Computed values

r²SCAN+rVV10 run on IrZn2Sb [P21/c] finished: mass density = 10.31 g/cm3, E_compound − E_competing phases = 106 meV per atom, crystal binding energy relative to isolated atoms = 3.65 eV atom⁻¹, DOS at EF = 0.08 per eV per atom
r²SCAN run on tetragonal CaSiN2 [No. 122] finished: mass density = 3.34 g/cm3, E_compound − E_competing phases = 17 meV per atom, crystal binding energy relative to isolated atoms = 5.51 eV atom⁻¹
GGA-PBEsol run on tetragonal Ni4Pd13Sn3 [No. 123] finished: mass density = 11.34 g/cm3, E_compound − E_competing phases = 42 meV per atom, DOS at EF = 0.81 per eV per atom
r²SCAN+rVV10 run on tetragonal CaCrSb [No. 129] finished: mass density = 4.84 g/cm3, E_compound − E_competing phases = 38 meV per atom, crystal binding energy relative to isolated atoms = 3.61 eV atom⁻¹
r²SCAN run on triclinic GdZrO4 [No. 1] finished: mass density = 6.63 g/cm3, E_compound − E_competing phases = 103 meV per atom, crystal binding energy relative to isolated atoms = 6.86 eV atom⁻¹
r²SCAN run on orthorhombic Ba2GaSe3 [No. 64] finished: mass density = 4.79 g/cm3, E_compound − E_competing phases = 69 meV per atom, crystal binding energy relative to isolated atoms = 4.17 eV atom⁻¹
r²SCAN run on triclinic Zn2Ga3Ge5 [No. 2] finished: mass density = 5.88 g/cm3, E_compound − E_competing phases = 53 meV per atom, crystal binding energy relative to isolated atoms = 3.03 eV atom⁻¹, DOS at EF = 0.19 per eV per atom
r²SCAN run on Cu3MoO3 [C2/m] finished: mass density = 6.18 g/cm3, E_compound − E_competing phases = 53 meV per atom, crystal binding energy relative to isolated atoms = 4.83 eV atom⁻¹, DOS at EF = 0.17 per eV per atom
r²SCAN run on hexagonal Be4SiN4 [No. 186] finished: mass density = 2.95 g/cm3, E_compound − E_competing phases = 116 meV per atom, crystal binding energy relative to isolated atoms = 5.52 eV atom⁻¹
r²SCAN run on trigonal WTc2Co9 [No. 164], spin-paired calculation finished: mass density = 11.36 g/cm3, crystal binding energy relative to isolated atoms = 4.96 eV atom⁻¹, DOS at EF = 1.489 per eV per atom
r²SCAN run on triclinic SrWBS5 [No. 1] finished: mass density = 4.15 g/cm3, E_compound − E_competing phases = 81 meV per atom, crystal binding energy relative to isolated atoms = 4.90 eV atom⁻¹
r²SCAN run on BaVC [P42/mmc] finished: mass density = 4.62 g/cm3, E_compound − E_competing phases = 842 meV per atom, crystal binding energy relative to isolated atoms = 4.35 eV atom⁻¹, DOS at EF = 0.11 per eV per atom
r²SCAN+rVV10 run on rhombohedral AgGa4P3Se2 [No. 160] finished: mass density = 4.83 g/cm3, E_compound − E_competing phases = 104 meV per atom, crystal binding energy relative to isolated atoms = 3.54 eV atom⁻¹, DOS at EF = 0.21 per eV per atom
r²SCAN+rVV10 run on tetragonal CrSe [No. 129] finished: mass density = 5.06 g/cm3, E_compound − E_competing phases = 194 meV per atom, crystal binding energy relative to isolated atoms = 3.74 eV atom⁻¹, DOS at EF = 0.14 per eV per atom; vs measured: CrSe (hexagonal, P63/mmc): density 6.1 g/cm³ (298 K)
r²SCAN run on BN [Pmc21] finished: mass density = 2.71 g/cm3, E_compound − E_competing phases = 128 meV per atom, crystal binding energy relative to isolated atoms = 6.74 eV atom⁻¹; vs measured: BN (hexagonal B12): density 2.25 g/cm³ (X-ray density); BN (phase not stated): cohesive energy 6.68 eV per atom (tetrahedrally bonded form)
LAK run on tetragonal Be2AlP5 [No. 82] finished: mass density = 2.41 g/cm3, E_compound − E_competing phases = 88 meV per atom
r²SCAN run on YNiHfN3 [C2/m] finished: mass density = 8.90 g/cm3, E_compound − E_competing phases = 22 meV per atom, crystal binding energy relative to isolated atoms = 6.29 eV atom⁻¹, DOS at EF = 0.11 per eV per atom
r²SCAN run on SrCaS2 [R-3m] finished: mass density = 3.15 g/cm3, E_compound − E_competing phases = 13 meV per atom, crystal binding energy relative to isolated atoms = 4.90 eV atom⁻¹
r²SCAN+rVV10 run on Zr2S5 [Cmcm] finished: mass density = 3.39 g/cm3, E_compound − E_competing phases = 60 meV per atom, crystal binding energy relative to isolated atoms = 5.44 eV atom⁻¹; vs measured: Zr2S5 (phase not stated): density 4.1 g/cm³
r²SCAN run on monoclinic Sr2LaScO5 [No. 5] finished: mass density = 5.22 g/cm3, E_compound − E_competing phases = 39 meV per atom
r²SCAN run on rhombohedral WReC2 [No. 166] finished: mass density = 13.68 g/cm3, E_compound − E_competing phases = 744 meV per atom, crystal binding energy relative to isolated atoms = 7.06 eV atom⁻¹, DOS at EF = 0.44 per eV per atom
r²SCAN run on ScTiSi [P4/nmm] finished: mass density = 3.68 g/cm3, crystal binding energy relative to isolated atoms = 5.20 eV atom⁻¹, DOS at EF = 0.608 per eV per atom
r²SCAN run on monoclinic Au2Al3Si5 [No. 13] finished: mass density = 5.32 g/cm3, E_compound − E_competing phases = 53 meV per atom, crystal binding energy relative to isolated atoms = 4.27 eV atom⁻¹, DOS at EF = 0.15 per eV per atom
r²SCAN run on orthorhombic NbCoAl [No. 74] finished: mass density = 7.01 g/cm3, E_compound − E_competing phases = 78 meV per atom, crystal binding energy relative to isolated atoms = 5.29 eV atom⁻¹, DOS at EF = 0.72 per eV per atom